Calculated properties

* La3YO4F4 (I4mm): WC (remark: doubtful: it includes the strain energy of another functional's geometry) enthalpy of mixing ΔH_mix from the P4/nmm end members YOF and LaOF 15.62 meV atom⁻¹